{"compound": "Mo4Se5Te3", "space_group": "Pm, monoclinic", "system": "biaxial ε∥ = -1%, (001) plane", "method": "r²SCAN+D3(BJ)-ATM", "cell volume per atom [A^3/atom]": 22}
{"compound": "L10 NiZn", "space_group": "P4/mmm, tetragonal", "method": "PBE", "cell parameter a [Å]": 2.713, "cell length c [Å]": 3.286, "ρ [g/cm^3]": 8.517, "average nearest-neighbor distance ⟨dNN⟩ [Å]": 2.526, "measured": "a = 2.73, c = 3.19 Å (L1_0)"}
{"compound": "Co2CrFe3O8 (cobalt chromium iron oxide)", "space_group": "R-3m, rhombohedral", "method": "PBE", "cell volume per atom [A^3/atom]": 10}
{"compound": "Pd2TeSe", "space_group": "P-6m2, hexagonal", "system": "at p = 3 GPa", "method": "r²SCAN", "computed band gap [eV]": 0.0}
{"compound": "TiSi2O6", "space_group": "C222, orthorhombic", "method": "HSEsol", "computed smallest direct gap [eV]": 6.080}
{"compound": "hexagonal close-packed lanthanum metal", "method": "PBEsol", "ρ [g/cm^3]": 6.672, "average nearest-neighbor distance ⟨dNN⟩ [Å]": 3.654, "cell parameter a [Å]": 3.659, "cell length c [Å]": 5.963, "average distance from the La site to its 12 nearest neighbors [Å]": 3.657, "measured": "La (hexagonal, P63/mmc): density = 6.19 g/cm³ (298 K)"}
{"compound": "Si4Ge3C", "space_group": "P-43m", "system": "+1% uniaxial strain along [111]", "method": "GFN1-xTB (tight binding)", "near-Fermi-level density of states (DOS, window half-width ≈ 0.2 eV) [states/eV per atom]": 0.125, "energy relative to the unstrained structure [meV per atom]": 0.873, "uniaxial normal stress (compression negative) [GPa]": 1.457}
{"compound": "TaSbSe5", "space_group": "I4mm, tetragonal", "system": "at p = 20 GPa", "method": "r²SCAN+rVV10", "near-Fermi-level density of states (DOS, window half-width ≈ 0.2 eV) [states/eV per atom]": 0.525}